DFT results

* LaNiSb (P6₃/mmc, #194), (11-20)-oriented surface, 6.5 Å slab: PBEsol+DMFT largest lasting moment of a d shell in the paramagnet 0.079 μB, largest instantaneous moment of a d shell 0.987 μB
* Rb2Ag2ZrS2Se2 (C2), Ta substituting for Zr, 1 in 4: PET-OMat-S+D3(BJ) (machine-learned potential) substitution energy 1.8 eV
* ZrNiSi (I4/mmm, #139): DFT-PBEsol lowest optical phonon at the zone centre (negative if imaginary) 152.7 cm⁻¹
* Co₃PdNi₃ (I4mm, #107), neutral nickel vacancy (next to 8 Co and 4 Ni), 35 atoms per supercell: DFT-PBEsol density of states within about 0.4 eV of the Fermi level 1.250 states/eV per atom, spin polarisation near the Fermi level -64.37 %, net spin moment of the cell 35.82 μB, largest spin moment on one atom 1.864 μB
* Ta₂WN₃ (P3, #143), antimony incorporated on the tungsten sublattice, 1/6 substitution: hybrid DFT (HSE06) density of states within about 0.4 eV of the Fermi level 0.227 states/eV per atom
* V7Rh (I4/mmm): SevenNet-0 (machine-learned potential) elastic constant C44 18.71 GPa, Poisson's ratio (Hill average) 0.443, longitudinal speed of sound in a polycrystal 5.736 km/s, transverse speed of sound in a polycrystal 1.842 km/s, elastic Debye temperature 261.8 K
* In2Ta2CO7 (P1), middle pair: optPBE-vdW net spin moment of the cell 2 μB, largest spin moment on one atom 0.633 μB
* YHBrI (P63mc), sheet, 2 layers: HSE06+D3 cleavage energy 0.2 J/m²
* TiMn2Al (Fm-3m), Sn substituting for Al, 1 in 8: PET-OMat-S (machine-learned potential) substitution energy 0.8 eV
* Ta₃Ti₃WCo₅ (Imm2, #44): EAM (force field) bulk modulus 153 GPa
* Mg₂FeO₄ (Fddd, #70), neutral oxygen self-interstitial, 28 atoms per supercell: AM05+U density of states within about 0.4 eV of the Fermi level 0.376 states/eV per atom, spin polarisation near the Fermi level 95.35 %, net spin moment of the cell 16 μB, largest spin moment on one atom 4.020 μB
* LaNi₄Zn₂ (I4/mmm, #139), (101)-oriented surface, 11.7 Å slab: hybrid DFT (HSE06) (remark: doubtful: it includes the strain energy of another functional's geometry) surface energy 1.4 J/m²
* SrGaP (Pnma): SevenNet-l3i5 (machine-learned potential) shear modulus (Hill average) 20.74 GPa, Young's modulus (Hill average) 54.05 GPa, Poisson's ratio (Hill average) 0.303, longitudinal speed of sound in a polycrystal 4.162 km/s, transverse speed of sound in a polycrystal 2.211 km/s, elastic Debye temperature 253.0 K
* Zr₄CrZn₃ (P4/mmm, #123), (110)-oriented surface, 4.6 Å slab: PBEsol+DMFT largest lasting moment of a d shell in the paramagnet 0.786 μB, largest instantaneous moment of a d shell 2.225 μB, mass enhancement of the quasiparticles 1.171
* Ca5Se4Te (I4/m): PET-MAD-S 1.6 (machine-learned potential) shear modulus (Hill average) 32.95 GPa, Young's modulus (Hill average) 80.53 GPa, elastic constant C11 100.6 GPa, elastic constant C12 25.55 GPa, elastic constant C13 19.16 GPa, elastic constant C33 105.6 GPa
* HfTa₃C₂ (P6₃/mmc, #194), neutral oxygen in an interstitial position, 48 atoms per supercell: DFT (r2SCAN) density of states within about 0.4 eV of the Fermi level 0.502 states/eV per atom
* Au₅Ag₆Ga (Immm, #71), (001)-oriented surface, 17.9 Å slab: DFT (r2SCAN) mean distance to the nearest neighbour 2.827 Å, distance between the film's outermost nuclei 16.27 Å, shortest distance between two atoms 2.683 Å
* Mg2Ga (R32), neutral Mg vacancy (next to 6 Ga and 6 Mg), 24-atom cell: DFT-PBEsol density of states within about 0.4 eV of the Fermi level 0.408 states/eV per atom
* Fe₇Co₂ (P-3m1, #164), aluminum incorporated on the iron sublattice (next to 4 Co and 4 Fe), 1/28 substitution: DFT-PBEsol (remark: doubtful) substitution energy -1.1 eV
* Mg₄MnSTe₄ (I-4, #82), (100)-oriented surface, 14.7 Å slab: DFT (r2SCAN) ionization potential 5.3 eV
* Ru₄Zn₂GaGe (P4/mmm, #123), neutral zinc vacancy (site 1 of 2), 32 atoms per supercell, pure elements as reference: SevenNet-0 (machine-learned potential) defect formation energy 1.7 eV
* VS (P-6m2, #187), neutral hydrogen in an interstitial position, supercell of 36 atoms, under sulfur-rich conditions: rVV10 (remark: doubtful: it includes the strain energy of another functional's geometry) defect formation energy 0.7 eV
* V₃S₄ (C2/m, #12), (110)-oriented surface, 15.3 Å slab: DFT-PBEsol (remark: not the ground state) surface energy 1.1 J/m²
* Y₄RhNi (C2/c, #15), (110)-oriented surface, 12.4 Å slab: HSEsol work function 3.3 eV